Simulation summary

With HSE06, we obtain for the (11-20) rhombohedral Pt2AgB surface (R3m) (7.6 Å thick film) a theoretical energy gap of 0.00 eV.
Calculations on an atomically thin sheet of monoclinic HfTeSe4 (P2/m) (2 monolayers) with HSE06+D3(BJ) yield a theoretical energy gap of 1.42 eV.